| Crystal | Symmetry | Case | Method | Remark | Electron band mass [mₑ] |
|---|---|---|---|---|---|
| C6H2B2Cl2Se4 | P-1 | - | HSE06+D3(BJ) | - | 1.19 |
| vacancy-ordered double perovskite Rb2SeBr6 | Fm-3m | -2.4% axial strain in the [111] direction | DFT-PBEsol | doubtful | 0.33 |